Computed values

Si4C3Ge (Pmn21), (100) slab, thickness t = 8.0 Å by LDA → VBM depth below vacuum 5.0 eV